Task: estimate the r2SCAN-D4/SMD//B3LYP-D4 result for the aqueous cleavage of the Si-Si bond of Si(OH)-Si across the dimer of a nine-atom cage cut from Si(100) and capped with H (a cluster model of silicon) by water (direct reaction in pure water with 3 more waters included explicitly, no intermediate adduct) (remark: this method missed its lab check; a lower path may exist).
Answer: Gibbs energy barrier at 25 °C (largest rise from the reactants or any minimum reached first) 66.6 kJ/mol and log10 of the Eyring rate per bond in s⁻¹ (25 °C, in pure water) 1.1

Q: What does transition-state theory on r2SCAN+rVV10 give for tetrakis(tert-butoxo)hafnium adsorbed on a full inhibitor layer of butylphosphonic acid (bound by BuPO3H2 + OH* → PC4H10O3* + H2O; 3.4 per nm²) on a-SiO2 with a surface OH coverage of 4.1 per nm² (1.45 nm² supercell, gas pressure 10 Pa) (remark: not checked against measurements; crowded by its periodic images; one patch of a glass that a learned potential made; the slab has a lower form; with estimated vibrations)?
A: The log10 of the equilibrium fractional coverage by the intact molecule, ignoring reactions (250 °C) is -8.7.

Q: What does transition-state theory on ωB97M-V//r2SCAN+rVV10 give for the reaction O-H* + HfCp(NMe2)3 → O-Hf(C5H5)(NMe2)2* + HNMe2 (HfCp(NMe2)3 = (cyclopentadienyl)tris(dimethylamido)hafnium) at a full inhibitor layer of HCOOH (bound by HCOOH + OH* → CHO2* + H2O; 6.7 per nm²), less one molecule per cell, on a-HfO2 with a surface OH coverage of 6.7 per nm² (1.19 nm² supercell, gas pressure 10 Pa) (remark: not checked against measurements; a lower path may exist; a surface atom is drawn up, over an unknown barrier; from a constrained structure, not a true saddle; one patch of a glass that a learned potential made; other bonds change too; the top may be a constrained point on the way into the layer; with estimated vibrations)?
A: The log10 of the rate constant of the reaction from the adsorbed state in s⁻¹ (250 °C) is -12.0.

Task: estimate the HSE06 on r2SCAN geometries result for a Zn atom (bonded to 4 O; 3.31 Å from the defect) at an O vacancy (charge +2; the missing O was bonded to 2 In and 2 Ga; nearest metals Ga at 2.2 Å, In at 2.3 Å, Ga at 2.3 Å, In at 2.7 Å and Zn at 3.0 Å) in InGaZnO4 in the amorphous phase (remark: such values missed their lab check; a learned potential made the glass; includes a lasting rearrangement of the glass).
Answer: quadrupole coupling C_Q of ⁶⁷Zn -15.4 MHz

Task: estimate the DLPNO-CCSD(T)/CBS//B3LYP-D4 plus ωB97M-V/SMD solvation result for the solution-phase reaction CH3C(O)OOH + Si(GeH3)3(OSiH3) → CH3COOH + Si(GeH3)2(OGeH3)(OSiH3) (solvent: water) (in pure water, 1 M undissociated molecules, continuum solvation only) (remark: checked against only a few measurements).
Answer: Gibbs energy of reaction at 25 °C -452.8 kJ/mol

Q: What does ωB97M-V//ωB97X-D3(BJ) give for gas-phase negative ion formation via e⁻ + SiClBr2I → SiClBr2⁻ + I (remark: not checked against measurements)?
A: The thermochemical threshold energy at 0 K is -0.17 eV.

Task: estimate the rev-vdW-DF2 result for AlI3 adsorbed on bare Cu(111) (coverage 1.14 per nm², intact) (remark: the same calculation in r2SCAN+rVV10 missed its lab check; partly dissociated, with a bond stretched by over 18%; counts from the monomer, though the vapour can be largely dimers).
Answer: adsorption energy (negative if bound) -2.36 eV

Task: estimate the r2SCAN ΔSCF on r2SCAN+rVV10 geometries result for a C atom (bonded to 3 H and C) of intact adsorbed SiMe3(OEt) on clean TiN(100) surface (coverage = 0.86/nm2) (remark: not checked against measurements; the hole is probably overscreened in this small cell).
Answer: core-level C 1s binding-energy shift (relative to C bonded to 3 H and C in gaseous SiMe3(OEt), after adding the adsorbate-free surface's work function) -1.35 eV and final-state (screening) part of the C 1s shift (relative to C bonded to 3 H and C in gaseous SiMe3(OEt), after adding the adsorbate-free surface's work function) -2.07 eV